Task: estimate the rev-vdW-DF2 result for an ordered monolayer of the amine C6H7N (R-NH2 → RNH2*, R = phenyl) on bare Re(0001) surface (5.08 molecules per nm², 2 per cell) (remark: not every molecule is bonded to the surface).
Answer: ⟨N$_{bonds}$⟩ (molecule–surface) 0.5 per molecule and bond length between the molecule's anchoring N atom and the substrate Re 2.32 angstrom

Q: What does DFT-r2SCAN give for yttrium substituting for hafnium in cubic hafnium nitride (HfN) [Fm-3m]?
A: The Y Bader charge is 1.74 e, the μ(Y) is 0 Bohr magnetons, the Ω$_{rel}$ is 4.7 Å³ and the minimum Y-N distance is 2.34 angstrom.

Q: What does ωB97M-V//ωB97X-D3(BJ) give for the gas-phase ion-pair formation e⁻ + CrO2(OiPr)2 → CrO2(OiPr)⁻ + OiPr⁺ (rearranged) + e⁻ (remark: not checked against measurements; the double hybrid and the other functionals disagree)?
A: The E$_{th}$ (thermochemical, 0 K) is 5.76 eV.

Q: What does optB88-vdW//rev-vdW-DF2 give for SiH$_2$I adsorbed on Si-terminated CoSi$_2$(111) precovered with 9.0 Cl per nm² (1.12 nm² cell) (remark: the same calculation in rev-vdW-DF2 missed its lab check on clean surfaces; the surface itself rearranges; the layer rearranges into a higher form than its reference, and a lower one may exist; may include a further rebuilding of the surface)?
A: The formation energy relative to SiH$_4$(g), HI(g) and H$_2$(g) is -0.18 eV and the ΔΔE_ads vs. clean surface (positive = weaker binding) is 1.59 eV.